PBEsol run on GaAs: the GaAs(110) surface with 1 O, 1 S and 2 H added, structure 1f8210 finished: energy referenced to the starting point = -1.83 eV